Calculations on the gas-phase reaction Cd(NMe2)2 → Cd(NMe2) + NMe2 with a collision-limit estimate on ωB97M-V//PBE0-D3(BJ) (remark: not checked against measurements) yield a log10 of an upper bound on the high-pressure rate constant in s⁻¹ at 200 °C of -4.4, a log10 of an upper bound on the high-pressure rate constant in s⁻¹ at 300 °C of -0.1 and a log10 of an upper bound on the high-pressure rate constant in s⁻¹ at 400 °C of 2.9. Calculations on the gas-phase reaction RhCp(CO)(OH2) → RhCp(CO) + H2O with a collision-limit estimate on r²SCAN-D4//PBE0-D3(BJ) (remark: not checked against measurements; the program warned about an electronic state; a ground state's spin is unsure) yield a log10 of an upper bound on the high-pressure rate constant in s⁻¹ at 200 °C of 8.6, a log10 of an upper bound on the high-pressure rate constant in s⁻¹ at 300 °C of 10.0 and a log10 of an upper bound on the high-pressure rate constant in s⁻¹ at 400 °C of 11.0. Calculations on the gas-phase reaction AlMe2I → AlMeI + Me with a collision-limit estimate on ωB97M(2)//PBE0-D3(BJ) (remark: not checked against measurements) yield a log10 of an upper bound on the high-pressure rate constant in s⁻¹ at 200 °C of -20.2, a log10 of an upper bound on the high-pressure rate constant in s⁻¹ at 300 °C of -13.6 and a log10 of an upper bound on the high-pressure rate constant in s⁻¹ at 400 °C of -8.9. Calculations on the gas-phase reaction WCl5(NH2) → WCl4(NH2) + Cl with a collision-limit estimate on CCSD(T)//PBE0-D3(BJ) (remark: not checked against measurements) yield a log10 of an upper bound on the high-pressure rate constant in s⁻¹ at 200 °C of -3.0, a log10 of an upper bound on the high-pressure rate constant in s⁻¹ at 300 °C of 0.5 and a log10 of an upper bound on the high-pressure rate constant in s⁻¹ at 400 °C of 2.9. With a collision-limit estimate on ωB97M(2)//PBE0-D3(BJ), we obtain for the gas-phase reaction GaEt2 → GaEt + Et (remark: not checked against measurements) a log10 of an upper bound on the high-pressure rate constant in s⁻¹ at 200 °C of 5.3, a log10 of an upper bound on the high-pressure rate constant in s⁻¹ at 300 °C of 7.8 and a log10 of an upper bound on the high-pressure rate constant in s⁻¹ at 400 °C of 9.5. With a collision-limit estimate on ωB97M(2)//PBE0-D3(BJ), we obtain for the gas-phase reaction SiHMe3 → SiHMe2 + Me (remark: not checked against measurements) a log10 of an upper bound on the high-pressure rate constant in s⁻¹ at 200 °C of -23.9, a log10 of an upper bound on the high-pressure rate constant in s⁻¹ at 300 °C of -16.5 and a log10 of an upper bound on the high-pressure rate constant in s⁻¹ at 400 °C of -11.2. Calculations on the gas-phase reaction La(vinyl)3 → La(vinyl)2 + vinyl with a collision-limit estimate on ωB97M(2)//PBE0-D3(BJ) (remark: not checked against measurements) yield a log10 of an upper bound on the high-pressure rate constant in s⁻¹ at 200 °C of -17.6, a log10 of an upper bound on the high-pressure rate constant in s⁻¹ at 300 °C of -11.3 and a log10 of an upper bound on the high-pressure rate constant in s⁻¹ at 400 °C of -6.8. Calculations on the gas-phase reaction Ga(dmap) → Ga + dmap (dmap: 1-dimethylamino-2-propoxo) with a collision-limit estimate on CCSD(T)//PBE0-D3(BJ) (remark: not checked against measurements) yield a log10 of an upper bound on the high-pressure rate constant in s⁻¹ at 200 °C of -31.9, a log10 of an upper bound on the high-pressure rate constant in s⁻¹ at 300 °C of -23.4 and a log10 of an upper bound on the high-pressure rate constant in s⁻¹ at 400 °C of -17.3. Calculations on the gas-phase reaction Co(MeCp)(C2H4)2 → Co(MeCp)(C2H4) + C2H4 with a collision-limit estimate on ωB97M(2)//PBE0-D3(BJ) (remark: not checked against measurements; far from the other functionals) yield a log10 of an upper bound on the high-pressure rate constant in s⁻¹ at 200 °C of -5.9, a log10 of an upper bound on the high-pressure rate constant in s⁻¹ at 300 °C of -1.4 and a log10 of an upper bound on the high-pressure rate constant in s⁻¹ at 400 °C of 1.8. With a collision-limit estimate on ωB97M(2)//PBE0-D3(BJ), we obtain for the gas-phase reaction WCl3(OiPr)3 → WCl2(OiPr)3 + Cl (remark: not checked against measurements; the functionals disagree widely) a log10 of an upper bound on the high-pressure rate constant in s⁻¹ at 200 °C of -16.0, a log10 of an upper bound on the high-pressure rate constant in s⁻¹ at 300 °C of -10.1 and a log10 of an upper bound on the high-pressure rate constant in s⁻¹ at 400 °C of -6.0. With a collision-limit estimate on ωB97M(2)//PBE0-D3(BJ), we obtain for the gas-phase reaction Ge(OiPr)4 → Ge(OiPr)3 + OiPr (remark: not checked against measurements) a log10 of an upper bound on the high-pressure rate constant in s⁻¹ at 200 °C of -23.1, a log10 of an upper bound on the high-pressure rate constant in s⁻¹ at 300 °C of -15.4 and a log10 of an upper bound on the high-pressure rate constant in s⁻¹ at 400 °C of -9.9. Calculations on the gas-phase reaction Cr(CO)5(N2) → Cr(CO)4(N2) + CO with a collision-limit estimate on r²SCAN-D4//PBE0-D3(BJ) (remark: not checked against measurements) yield a log10 of an upper bound on the high-pressure rate constant in s⁻¹ at 200 °C of -0.7, a log10 of an upper bound on the high-pressure rate constant in s⁻¹ at 300 °C of 2.7 and a log10 of an upper bound on the high-pressure rate constant in s⁻¹ at 400 °C of 5.1. With a collision-limit estimate on CCSD(T)//PBE0-D3(BJ), we obtain for the gas-phase reaction SnMe3F → SnMe3 + F (remark: not checked against measurements) a log10 of an upper bound on the high-pressure rate constant in s⁻¹ at 200 °C of -40.1, a log10 of an upper bound on the high-pressure rate constant in s⁻¹ at 300 °C of -30.1 and a log10 of an upper bound on the high-pressure rate constant in s⁻¹ at 400 °C of -23.1. With a collision-limit estimate on CCSD(T)//PBE0-D3(BJ), we obtain for the gas-phase reaction PdCl2(tmeda) → PdCl2 + tmeda (tmeda: tetramethylethylenediamine) (remark: not checked against measurements; spin-orbit coupling is treated only roughly; a large T1 diagnostic) a log10 of an upper bound on the high-pressure rate constant in s⁻¹ at 200 °C of -19.4, a log10 of an upper bound on the high-pressure rate constant in s⁻¹ at 300 °C of -12.6 and a log10 of an upper bound on the high-pressure rate constant in s⁻¹ at 400 °C of -7.8. Calculations on the gas-phase reaction GaHEt2 → GaEt2 + H with a collision-limit estimate on ωB97M(2)//PBE0-D3(BJ) (remark: not checked against measurements) yield a log10 of an upper bound on the high-pressure rate constant in s⁻¹ at 200 °C of -20.9, a log10 of an upper bound on the high-pressure rate constant in s⁻¹ at 300 °C of -14.4 and a log10 of an upper bound on the high-pressure rate constant in s⁻¹ at 400 °C of -9.8. Calculations on the gas-phase reaction [MoCl4]2 → 2 MoCl4 with a collision-limit estimate on ωB97M(2)//PBE0-D3(BJ) (remark: not checked against measurements; a ground state's spin is unsure) yield a log10 of an upper bound on the high-pressure rate constant in s⁻¹ at 200 °C of 11.7 and a log10 of an upper bound on the high-pressure rate constant in s⁻¹ at 300 °C of 12.8.